Calculated properties

* WMoS2Se2 (space group Cm), isolated sheet, 1 layer: LDA (VWN) orientationally averaged effective hole mass (harmonic average) 0.509 m₀
* SnGeSi4N8 (space group Pm), Vac_Si⁰ (site 1 of 4), 28-atom cell, from the pure elements: PBE (remark: doubtful) ΔE_f 10.82 eV
* NbWSe2Te2 (space group P-6m2): rev-vdW-DF2 length of lattice vector a 3.493 angstrom, lattice parameter c 13.33 angstrom
* hexagonal Na3Bi (space group P63/mmc), (0001) surface, 19.3 Å film: PBE (remark: doubtful: it includes the strain energy of another functional's geometry) surface energy γ 0.23 J/m^2